Simulation summary

* Bi2La (Pnma): TASK theoretical band gap 0.00 eV
* Au2InScO6 (P2/m): HISS+SOC theoretical band gap 2.83 eV
* AlCd2LiSe4 (I-4): HLE16 theoretical band gap 2.75 eV
* In2GaZnAu4Ba2 (C222), biaxially strained by +2% in the (001) plane, cell otherwise fixed: HSE12s theoretical band gap 0.00 eV